{"compound": "SnS", "space_group": "P2/c", "experiment": "SnS (Pnma): cohesive energy 682 kJ/mol, or 3.53 eV per atom (heats of formation); SnS (herzenbergite, GeS type, Pnma): density 5.197 g/cm³ (298 K, X-ray diffraction)", "method": "r²SCAN+rVV10", "density [g/cm³]": 4.96, "energy above competing phases [meV/atom]": 44, "cohesive energy [eV/atom]": 3.75}
{"compound": "PaSc5C5", "space_group": "No. 8", "method": "r2SCAN", "density [g/cm³]": 5.17, "energy above competing phases [meV/atom]": 19, "cohesive energy [eV/atom]": 6.48}
{"compound": "Na2LiTl3Cu2In2S10", "space_group": "C2", "method": "r2SCAN", "density [g/cm³]": 4.60, "energy above competing phases [meV/atom]": 43, "cohesive energy [eV/atom]": 3.28}
{"compound": "Y2Bi12PtRuO24", "space_group": "No. 1", "method": "r2SCAN", "density [g/cm³]": 8.15, "energy above competing phases [meV/atom]": 111, "cohesive energy [eV/atom]": 4.36}
{"compound": "KBaInP2", "space_group": "No. 57", "method": "r²SCAN+rVV10", "density [g/cm³]": 3.82, "energy above competing phases [meV/atom]": 35, "cohesive energy [eV/atom]": 3.37}
{"compound": "TlSi6", "space_group": "No. 164", "method": "r²SCAN+rVV10", "density [g/cm³]": 4.09, "energy above competing phases [meV/atom]": 88, "cohesive energy [eV/atom]": 4.38, "states at Fermi level [per eV per atom]": 0.20}
{"compound": "NiCuP6", "space_group": "Pn-3", "method": "r2SCAN", "density [g/cm³]": 4.11, "energy above competing phases [meV/atom]": 84, "cohesive energy [eV/atom]": 3.78, "states at Fermi level [per eV per atom]": 0.37}
{"compound": "Lu3YS6", "space_group": "No. 43", "method": "r2SCAN", "density [g/cm³]": 5.47, "energy above competing phases [meV/atom]": 10, "cohesive energy [eV/atom]": 5.82}